DFT results

LAK + Landauer transport predicts that the Σ33 (554)[1-10] symmetric tilt grain boundary in bcc W (remark: the same calculation in r2SCAN missed its lab check) has a RA of 1.98 fΩ m², a mean electron reflection probability of 59.3 % and a ballistic Landauer conductance per unit area of 0.2997 ×10¹⁵ S/m².